DFT (PBEsol) run on VRu2NbO8 (space group Pm) finished: avg. NN distance at the Ru site (6 neighbors) = 1.977 Å